DFT results

r²SCAN+rVV10 with HSE06 band edges run on cubic La2O3(110)/cubic ScN(100) finished: VBO (La2O3 − ScN) = -2.37 eV, CBO (La2O3 − ScN) = 1.62 eV
r²SCAN+rVV10 run on F-43m AlP(100) on C2/c Bi2Ti4O11(100) finished: work of interfacial separation = 1.44 J/m², shortest nearest-neighbour distance across the interface = 1.74 angstrom, interface dipole barrier = 0.86 eV
r²SCAN+rVV10 run on cubic CuBr(110)/tetragonal AlGaAs2(112) [zincblende (110)], fit 2 (remark: not checked against measurements) finished: VBO (CuBr − AlGaAs2) = 0.29 eV, CBO (CuBr − AlGaAs2) = -0.22 eV
r²SCAN+rVV10 with HSE06 band edges run on InSe(0001) (P-6m2)/cubic CaO(100) finished: VBO (InSe − CaO) = -0.17 eV, CBO (InSe − CaO) = -4.38 eV
r²SCAN+rVV10 run on AgMg(110)–FeSi-structured RhSi(001) interface finished: work of separation (WoS) = 2.28 J/m², metal–substrate work of adhesion Wa (not exceeding 2σ_metal) = 2.18 J/m², θc = 0 °, equilibrium interfacial distance d0 = 2.11 angstrom
r²SCAN with HSE06 band edges run on NbC/InAs(110) Schottky junction (remark: this method failed a lab check: a barrier's change between two contacts on one III–V crystal; this method failed a lab check: a barrier's change between two nitrides or other such compounds on Si or Ge) finished: electron injection barrier = -0.45 eV, hole injection barrier = 0.70 eV
r²SCAN+rVV10 run on Cu(001)–rock salt-structured TiC(110) interface finished: equilibrium interfacial distance d0 = 1.53 angstrom
r²SCAN+rVV10 run on Mo(110)–wurtzite-structured ZnO(10−10) interface finished: equilibrium interfacial distance d0 = 2.03 angstrom
r²SCAN with HSE06 band edges run on TiGe2 on AlSb(001) (remark: this method failed a lab check: a barrier's change between two contacts on one III–V crystal; this method failed a lab check: a barrier's change between two nitrides or other such compounds on Si or Ge) finished: electron injection barrier = 0.80 eV, hole injection barrier = 0.77 eV
r²SCAN with HSE06 band edges run on NbAu2/SiGe(100) Schottky junction (remark: this method failed its lab check) finished: electron injection barrier = 0.68 eV, hole injection barrier = 0.35 eV
r²SCAN+rVV10 run on Al(111)–ζ-Fe2N-structured W2C(111) interface finished: equilibrium interfacial distance d0 = 1.34 angstrom
HSE06 run on tetragonal CuInSe2(101)/tetragonal ZnSnAs2(101), fit 2 (remark: this method missed its lab check) finished: VBO (CuInSe2 − ZnSnAs2) = -0.05 eV, CBO (CuInSe2 − ZnSnAs2) = 0.03 eV
r²SCAN+rVV10 with HSE06 band edges run on Sb2Te2Se/PtS2 van der Waals heterostructure (remark: this method failed a lab check: barrier for holes) finished: VBO (PtS2 − Sb2Te2Se) = -1.502 eV
r²SCAN+rVV10 run on P3121 Te(10-10) on Pnma GeS(100) finished: work of interfacial separation = 0.32 J/m², shortest nearest-neighbour distance across the interface = 3.43 angstrom, interface dipole barrier = -0.01 eV
r²SCAN with HSE06 band edges run on largely disordered Ni3Ti on amorphous HfO2 with 7 O/nm² between them (remark: a learned potential made the glass; doubtful) finished: hole injection barrier = 3.524 eV
r²SCAN with HSE06 band edges run on VPd3/BP(001) Schottky junction (remark: this method failed its lab check) finished: electron injection barrier = 1.35 eV, hole injection barrier = 0.60 eV